{"formula": "CsAlF₄", "sg": "P6̄2m, hexagonal", "xc": "r2SCAN", "second-order elastic constant C11 [GPa]": 57.9, "second-order elastic constant C12 [GPa]": 19.3, "second-order elastic constant C13 [GPa]": 20.3, "second-order elastic constant C33 [GPa]": 143, "second-order elastic constant C44 [GPa]": 21.8}
{"formula": "MgInAlS₄", "sg": "I4̄, tetragonal", "xc": "r2SCAN", "second-order elastic constant C16 [GPa]": 0.9}